Computed values

Within PET-OMAD-S+D3(BJ) (machine-learned potential), Ca₃Mg₆SbP₂As₃ [P31m, #157] is found to have a GH of 38.88 GPa, a Young's modulus E in the Hill approximation of 94.49 GPa, a maximum phonon frequency at Γ (simulation cell) of 334.5 1/cm, a mixing energy relative to CaMg₂PAs and CaMg₂SbAs in the P3m1 structure of 4.553 meV per atom, a νH of 0.215 and a longitudinal wave speed cL in a polycrystal of 5.625 km s⁻¹.